DFT (r2SCAN) run on YMg2Cu2 (space group I4/mmm) finished: real part of the dielectric function at 633 nm = -9.7, imaginary part of the dielectric function at 633 nm = 12
DFT (r2SCAN) run on Ca2In3Sn (space group Pmm2) finished: real part of the dielectric function at 633 nm = -13, imaginary part of the dielectric function at 633 nm = 16
DFT (r2SCAN) run on TaNb2W3Mo6 (space group Immm) finished: real part of the dielectric function at 633 nm = -3.0, imaginary part of the dielectric function at 633 nm = 22
DFT (r2SCAN) run on LaY2Pd2 (space group P4/mbm) finished: real part of the dielectric function at 633 nm = -6.1, imaginary part of the dielectric function at 633 nm = 19
DFT (r2SCAN) run on Ti8FeAu3 (space group P4/mmm) finished: real part of the dielectric function at 633 nm = 0.06, imaginary part of the dielectric function at 633 nm = 31
DFT (r2SCAN) run on Tb3Ru2Ge3 (space group Cmcm) finished: real part of the dielectric function at 633 nm = 4.1, imaginary part of the dielectric function at 633 nm = 15
DFT (r2SCAN) run on TaCrPt2 (space group P4/mmm) finished: real part of the dielectric function at 633 nm = 11, imaginary part of the dielectric function at 633 nm = 28
DFT (r2SCAN) run on Ca3Rh2Ga4 (space group C2/m) finished: real part of the dielectric function at 633 nm = -2.6, imaginary part of the dielectric function at 633 nm = 13
r²SCAN+rVV10 run on Ba2RhSbN (space group P4/mmm) finished: real part of the dielectric function at 633 nm = 2.0, imaginary part of the dielectric function at 633 nm = 4.4
DFT (r2SCAN) run on Hf4GaAsN2 (space group P-6m2) finished: real part of the dielectric function at 633 nm = 2.1, imaginary part of the dielectric function at 633 nm = 19
DFT (r2SCAN) run on AuZn8 (space group I4/mmm) finished: real part of the dielectric function at 633 nm = -35, imaginary part of the dielectric function at 633 nm = 12
r²SCAN+rVV10 run on La6BiP2S3 (space group C2/m) finished: real part of the dielectric function at 633 nm = 6.0, imaginary part of the dielectric function at 633 nm = 2.9
DFT (r2SCAN) run on RhPdZnSn (space group I-4m2) finished: real part of the dielectric function at 633 nm = -0.62, imaginary part of the dielectric function at 633 nm = 9.6
DFT (r2SCAN) run on V4FeGaC2 (space group P-6m2) finished: real part of the dielectric function at 633 nm = -0.12, imaginary part of the dielectric function at 633 nm = 25
DFT (r2SCAN) run on ScCuBi2 (space group P4/nmm) finished: real part of the dielectric function at 633 nm = -5.3, imaginary part of the dielectric function at 633 nm = 26
DFT (r2SCAN) run on Y4NiIr3 (space group Pmmm) finished: real part of the dielectric function at 633 nm = -6.8, imaginary part of the dielectric function at 633 nm = 11
DFT (r2SCAN) run on La2Ag3ZnIn4 (space group P-4m2) finished: real part of the dielectric function at 633 nm = -5.4, imaginary part of the dielectric function at 633 nm = 15
DFT (r2SCAN) run on SrCu4Bi (space group F-43m) finished: real part of the dielectric function at 633 nm = -1.9, imaginary part of the dielectric function at 633 nm = 17
DFT (r2SCAN) run on TiZnSn (space group Amm2) finished: real part of the dielectric function at 633 nm = 6.4, imaginary part of the dielectric function at 633 nm = 21
DFT (r2SCAN) run on Ni9Al3C (space group P4/mmm) finished: real part of the dielectric function at 633 nm = -8.0, imaginary part of the dielectric function at 633 nm = 16
DFT (r2SCAN) run on La2PtGa7 (space group P-4m2) finished: real part of the dielectric function at 633 nm = -7.4, imaginary part of the dielectric function at 633 nm = 31
DFT (r2SCAN) run on Ca2RhAs2 (space group C2/m) finished: real part of the dielectric function at 633 nm = 2.3, imaginary part of the dielectric function at 633 nm = 9.9
DFT (r2SCAN) run on Ba2Zn3In (space group Fmmm) finished: real part of the dielectric function at 633 nm = -6.7, imaginary part of the dielectric function at 633 nm = 6.6
r²SCAN+rVV10 run on BaMo6Te3S3 (space group P-6) finished: real part of the dielectric function at 633 nm = 20, imaginary part of the dielectric function at 633 nm = 7.2
DFT (r2SCAN) run on Sr2PdCu3Ge4 (space group P-4m2) finished: real part of the dielectric function at 633 nm = -11, imaginary part of the dielectric function at 633 nm = 9.7
DFT (r2SCAN) run on LiWPt6 (space group P4/mmm) finished: real part of the dielectric function at 633 nm = 6.1, imaginary part of the dielectric function at 633 nm = 39
DFT (r2SCAN) run on Ta2MoAu (space group P4/mmm) finished: real part of the dielectric function at 633 nm = 9.7, imaginary part of the dielectric function at 633 nm = 22
DFT (r2SCAN) run on Sr2ErReO6 (space group Fm-3m) finished: real part of the dielectric function at 633 nm = 3.5, imaginary part of the dielectric function at 633 nm = 0.05
r²SCAN+rVV10 run on YSnBi (space group Cmcm) finished: real part of the dielectric function at 633 nm = -2.0, imaginary part of the dielectric function at 633 nm = 17
DFT (r2SCAN) run on Sr2RhCu (space group Amm2) finished: real part of the dielectric function at 633 nm = -0.50, imaginary part of the dielectric function at 633 nm = 13
r²SCAN+rVV10 run on Ba2Sb3 (space group Immm) finished: real part of the dielectric function at 633 nm = 2.9, imaginary part of the dielectric function at 633 nm = 12
DFT (r2SCAN) run on YAu4Zn (space group C2/m) finished: real part of the dielectric function at 633 nm = -12, imaginary part of the dielectric function at 633 nm = 13